Ir3Al [I4/mcm] | MACE-MPA-0 (machine-learned potential) | average volume per atom: 14.4 A^3/atom